First-principles data

formula; symmetry; system; method; remark; result
La5V3O7S6; No. 59; -; r2SCAN+rVV10; the magnetic order is undecided; net spin moment 0.2 μ_B/atom
TbAsTe; No. 62; -; DFT-r2SCAN; -; formation enthalpy -1.3 eV atom⁻¹
YNi4Zn8; No. 139; (3 1 0) slab, non-spin-polarized; DFT-r2SCAN; -; E_surf 1.5 J/m²
Ho2TeS2; No. 164; (01-13) slab; DFT-r2SCAN; -; E_surf 0.6 J/m²
KNaMg3O4; Cm; -; DFT-r2SCAN; -; net spin moment 0.0 μ_B/atom
CuRhSnS4; No. 74; -; DFT-HSE06; -; "calculated minimum vertical gap between the valence and conduction bands 1.61 eV; bandgap calculated with spin–orbit coupling (SOC) 1.56 eV"
Zr5C3N2; R-3m; (10-110) surface, slab: large; RPBE; -; RPBE adsorption energy of H -0.21 eV
Bi8In3Nb4MoO28; No. 1; (1 -1 1) slab; DFT-r2SCAN; -; E_surf 0.8 J/m²
Ca2ScO3; Immm; (010) surface; r2SCAN+rVV10; -; E_surf 0.8 J/m²
SrHg12Cd11O24; C2/m; (33-2) surface; DFT-r2SCAN; -; E_surf 0.4 J/m²
Gd6Ni12Si4H; No. 229; -; DFT-r2SCAN; the magnetic order is undecided; net spin moment 1.9 μ_B/atom
Sr2VO(PO4)2; No. 9; -; DFT-r2SCAN; the magnetic order is undecided; net spin moment 0.1 μ_B/atom
CoPd6Cu; Fm-3m; (331) surface; DFT-r2SCAN; -; E_surf 1.7 J/m²
ScTi2N3; No. 164; (01-14) slab; DFT-r2SCAN; -; E_surf 1.4 J/m²
thallium magnesium fluoride; No. 221; (1 0 0) slab; r2SCAN+rVV10; -; "depth of the conduction band minimum below the vacuum level in semilocal DFT 1.54 eV; semilocal ionisation potential IP = E_vac − EV 6.11 eV"
Ga3AlP4; No. 121; -; an optimally tuned hybrid (PBE-based); -; "tuned percentage of short-range HF exchange 23.9 %; spread Ω of the Wannier function used in the optimal tuning 3.33 Å²"